DFT results

Crystal & Symmetry & Case & Functional & Computed band gap [eV] \\
\hline
InGaF6 & R-3 & (11-20) surface, 5.2 Å film & HISS & 7.28 \\
AuBiTe & P213 & (001) surface, 6.9 Å film & HSE12s & 0.55 \\